crystal & space group & case & functional & remark & result \\
\hline
InSbTe4 & C2/m & (010) surface, 8.6 Å film & mBEEF & - & near-Fermi-level density of states (DOS, window half-width ≈ 0.2 eV) 0.389 states/eV per atom \\
Ni3Au2In2 & R-3m & - & HSE06 & doubtful: it includes the strain energy of another functional's geometry & E$_{form}$ -0.07 eV per atom \\
IrO$_5$W & No. 38 & - & r2SCAN & - & E$_{form}$ -1.50 eV per atom \\
Co$_3$Si$_2$Zr & No. 12 & Zr$_{\mathrm{Co}}^{0}$ (site 1 of 5), vs. pure elements, 36 atoms/cell & PET-OMat-S (machine-learned potential) & - & formation enthalpy 1.90 eV \\
CaLaS2 & P4/mmm & (110) surface, 14.3 Å film & HSE06 & - & near-Fermi-level density of states (DOS, window half-width ≈ 0.2 eV) 0.282 states/eV per atom \\
Bi$_3$SeTe$_2$ & No. 164 & V$_{\mathrm{Te}}^{0}$ (site 2 of 2), vs. pure elements, 36 atoms/cell & PET-OMat-S (machine-learned potential) & doubtful: it includes the strain energy of another functional's geometry & formation enthalpy 1.46 eV \\
Ge8SSe7 & Cm & As substituting for Se (site 1 of 5), 1 in 14 & SCAN+rVV10 & doubtful: it includes the strain energy of another functional's geometry & energy of substitution 1.35 eV \\
HfMo$_2$TiV$_3$ & No. 12 & - & PBEsol+SOC & - & computed band gap 0.00 eV \\
AlGe$_3$W$_2$ & No. 38 & - & TM & doubtful: it includes the strain energy of another functional's geometry & energy of mixing ΔE$_{mix}$ (reference states: WGe$_2$ and WAl$_2$, both in space group I4/mmm) -74.18 meV atom⁻¹ \\
Al$_2$CoHf$_3$Zr$_3$ & No. 189 & - & r2SCAN & - & volume per atom 19.7 Å³/atom \\
(001)-oriented U2RuC2 surface & I4/mmm, #139 & slab thickness = 6.2 Å & r2SCAN & - & work function Φ 3.36 eV \\
Zr5Sn3C & P63/mcm & Pb substituting for Sn, 1 in 12 & vdW-DF3-opt2 & doubtful: it includes the strain energy of another functional's geometry & energy of substitution 0.71 eV \\
AuBaScTe$_3$ & No. 63 & - & HSE06 & doubtful: it includes the strain energy of another functional's geometry & E$_{form}$ -1.31 eV per atom \\
Sr2NH & R-3m & neutral Cu interstitial, 28-atom cell & HSE06 & - & maximum atomic displacement in the host lattice 1.528 angstrom \\
AsBa$_2$Pd$_6$Si & No. 166 & - & r2SCAN+SOC & - & near-Fermi-level density of states (DOS, window half-width ≈ 0.2 eV) 0.405 states/eV per atom \\
Br$_4$MgPb & No. 10 & - & LDA & doubtful: it includes the strain energy of another functional's geometry & E$_{form}$ -1.45 eV per atom \\
HIOSr(11$\bar{2}$0) slab & No. 186 & t$_{film}$ = 4.2 Å & r2SCAN+D4 & - & specific surface energy 0.38 J/m² \\
MgHgCd6S4Se4 & Pm & - & PET-MAD-S 1.6 (machine-learned potential) & - & K$_0$ 53 GPa \\
Be$_8$HfZr$_3$ & No. 69 & - & optB86b-vdW & doubtful: it includes the strain energy of another functional's geometry & energy of mixing ΔE$_{mix}$ (reference states: Be$_2$Hf and Be$_2$Zr, both in space group P6/mmm) 0.519 meV atom⁻¹ \\
AlBaFSi & No. 129 & V$_{\mathrm{Si}}^{0}$, 32-atom supercell & WC & doubtful: the moment doesn't fit the electron count, so bands are partly filled on this k-mesh & computed energy gap between occupied and unoccupied states 0.000 eV \\
Mo2SSeTe2 & C2/m, #12 & two-dimensional structure, 2 ML & LDA & - & electron affinity χ 3.65 eV \\
Al$_2$As$_5$Ga$_3$ & No. 119 & Zn$_{\mathrm{Ga}}$ (site 2 of 2), substitution level 1/9 & r2SCAN & - & energy of substitution 0.95 eV \\
PtPd5 & C2/m & (010) surface, 8.2 Å film & optB86b-vdW & - & near-Fermi-level density of states (DOS, window half-width ≈ 0.2 eV) 2.283 states/eV per atom \\
Hf2TaS5Te & P3m1 & neutral Hf interstitial, 36-atom cell, from the pure elements & PET-OMat-S (machine-learned potential) & doubtful: it includes the strain energy of another functional's geometry & formation enthalpy -1.25 eV \\